Simulation summary

Task: estimate the r²SCAN + Boltzmann transport with electron-phonon scattering result for PdAl (P213) (remark: this method missed its lab check).
Answer: phonon-limited electrical resistivity at 295 K 13.1 uOhm cm and EMFP at 295 K (ρλ product / phonon-limited resistivity) 14.0 nm

Task: estimate the rev-vdW-DF2 + harmonic transition-state theory result for C diffusion into the Al/Co-terminated CoAl(110) surface (1.5 × 10¹⁴ C atoms/cm², migration from the most favorable site no deeper than 2.15 Å to the most favorable one 2.15–4.3 Å deep) (remark: not checked against measurements).
Answer: decimal logarithm of the rate constant k in reciprocal seconds at 200 °C -11.8, decimal logarithm of the rate constant k in reciprocal seconds at 300 °C -7.5 and decimal logarithm of the rate constant k in reciprocal seconds at 400 °C -4.4

Task: estimate the rev-vdW-DF2 result for a cluster of 4 Cu atoms on Si(100)-(2×1) whose dimers each bear one NH₂ group and one H atom, with the NH₂ groups confined to one side of the row (not reacted with the substrate) (remark: the same calculation in r2SCAN+rVV10 missed its lab check; may include a change of the surface itself; an atom lies within the surface; rests on an intact structure that is metastable against reacting with the surface).
Answer: energy of the heaped or upright form less the flat-lying form 0.01 eV

Task: estimate the transition-state theory on optB88-vdW//r²SCAN+rVV10 result for the reaction O-H* + HfCl4 → O-HfCl3* + HCl at a full inhibitor layer of acetic acid (bound by AcOH + OH* → C2H3O2* + H2O; 5.4 per nm²), less one molecule per cell, on amorphous Al₂O₃ surface bearing 7.2 OH groups per nm² (A = 1.11 nm², P = 10 Pa) (remark: not checked against measurements; one patch of a glass that a learned potential made; the reference layer relaxed to a lower form; the slab has a lower form; with estimated vibrations).
Answer: Arrhenius Ea of the reaction from the adsorbed state at 250 °C 1.84 eV, log10 of the first-order rate constant for reaction of the adsorbed species, in s⁻¹, at 250 °C -4.6 and log10 of the reaction probability at 250 °C -6.4

Task: estimate the HSE06 on r²SCAN geometries result for an O atom (bonded to 1 In, 2 Ga and 1 Zn; to 1 In, 1 Ga and 1 Zn without the defect; 3.50 Å from the defect) at an O vacancy holding one H (charge +1; as H on metal; the missing O was bonded to 1 In, 2 Ga and 1 Zn; nearest metals Ga at 2.0 Å, Ga at 2.2 Å, Zn at 2.2 Å, In at 2.6 Å and Ga at 2.9 Å) in amorphous InGaZnO_x (In/Ga/Zn molar ratio 2/3/1) (remark: such values missed their lab check; a learned potential made the glass; includes a lasting rearrangement of the glass; the sign means little, as η is near 1).
Answer: ¹⁷O QCC (C_Q) -2.81 MHz

Task: estimate the PBE0-D3(BJ) result for the gas-phase reaction SiMe2Cl2 + HF → SiMeFCl2 + CH4.
Answer: reaction enthalpy ΔHr at T = 298 K -124.7 kJ mol⁻¹ and ΔS of reaction at T = 298 K and p = 1 bar 1 J/(mol K)

Task: estimate the ωB97M-V//ωB97X-D3(BJ) result for gaseous AlMe3(OH2) (name: aquatrimethylaluminium) (remark: not checked against measurements; more diffuse functions might bind the anion more).
Answer: electron affinity E(optimized neutral) − E(optimized anion) 0.09 eV and anion VDE 0.17 eV

Q: What does r²SCAN+rVV10 give for the etch step *MoO2 + *F → MoO2F(g) (the Mo is an adatom, and takes F from the terrace) on Mo(110) bearing 0.9 terrace F per nm² (1.12 nm² slab cell)?
A: The change in zero-point energy from initial state to transition state is -0.01 eV.

Q: What does scalar-relativistic PBE0 give for the isolated neutral Xe–Os diatomic system (lowest state found, E(AB) − E(A) − E(B)) (remark: not checked against measurements)?
A: The interaction energy at a separation of 0.9 Å is 515.8 eV, the interaction energy at a separation of 1 Å is 328.8 eV and the interaction energy at a separation of 1.1 Å is 212.7 eV.

Q: What does transition-state theory on rev-vdW-DF2//r²SCAN+rVV10 give for tetrakis(dimethylamido)molybdenum adsorbed on amorphous MoO3 with 4.1 OH per nm² (a model of molybdenum's native oxide) (1.46 nm² cell, gas at 10 Pa) (remark: not checked against measurements; one patch of a glass that a learned potential made)?
A: The lg θeq for molecular adsorption at 250 °C, with no reactions considered is 0.0.

Q: What does r²SCAN+rVV10//rev-vdW-DF2 give for Cl transfer from adsorbed SiCl₃N(C(CH₃)(NCH(CH₃)₂))(CH(CH₃)₂) to the Ni/Si-terminated NiSi(111) surface (forming SiCl₂N(C(CH₃)(NCH(CH₃)₂))(CH(CH₃)₂)* and Cl*) (remark: the same calculation in rev-vdW-DF2 missed its lab check; a lower, chelated state may have been missed)?
A: The transition-state energy relative to the adsorbed reactant is 0.56 eV.

Q: What does HSE06 on r²SCAN geometries give for an O atom (neighbours In at 2.10 Å (which has 5 O), In at 2.12 Å (5 O), In at 2.15 Å (6 O); 2.96 Å from the defect) at an O vacancy (charge +1; the missing O was bonded to 3 In; nearest metals In at 1.9 Å, In at 2.0 Å, In at 2.1 Å, In at 3.5 Å and In at 3.8 Å) in amorphous In-Zn-O with In:Zn = 5:1 (remark: a learned potential made the glass; it may ionize in a larger cell; this form is never the stable one in HSE06)?
A: The s contribution to the local spin moment in the PAW sphere is 0.005 electrons and the spin-up minus spin-down p occupancy of the atom's PAW sphere is 0.041 electrons.

Task: estimate the transition-state theory on ωB97M-V//r²SCAN+rVV10 result for the reaction O-H* + HfI4 → O-HfI3* + HI on hydroxylated monoclinic ZrO2(-111), with 4.5 bridging OH per nm² (1.33 nm² cell, gas at 10 Pa) (remark: not checked against measurements; other bonds change too).
Answer: Arrhenius activation energy for desorption of the gaseous product at 250 °C 0.47 eV and log10(k_des/s⁻¹) of the gaseous product at 250 °C 10.7

Q: What does HSEsol give for Ga incorporated on the Si sublattice in alpha-quartz silicon(IV) oxide (P3₂21) (energetically preferred configuration in each charge state) (remark: the supercell may bias an open shell's anisotropy; not checked against measurements)?
A: The P_min (q = 0), lowest principal value of the elastic dipole tensor Pij (P > 0 for expansion) is 0.0 eV, the intermediate principal elastic dipole component, charge 0 (sign convention: positive = expansive) is 1.3 eV and the largest principal value of the elastic dipole tensor in charge state 0 (positive for lattice expansion) is 3.7 eV.

Q: What does RPBE//rev-vdW-DF2 give for the reaction Ir(EtCp)* + O* → Ir* + cyclo[C(CH2CH3)(O)CHCHCHCH]* on Ir(111) (remark: the saddle is only one stage's, and another may be higher; the barrier may be too low, as DFT didn't follow the whole path; DFT didn't follow the whole path)?
A: The ETS − EIS, with the reactants adsorbed separately as the initial state is 2.82 eV.

Task: estimate the r²SCAN+rVV10 result for isolated F adatom on an unsupported 1T-HfS₂ monolayer.
Answer: equilibrium charge state at midgap -1 e